formula	symmetry	theory	magnetic moment per atom [μB per atom]
rhombohedral CsSiCl₃	R3m	r2SCAN+rVV10	0.00
orthorhombic Cs₃H(SH)₂	Amm2	r2SCAN	0.00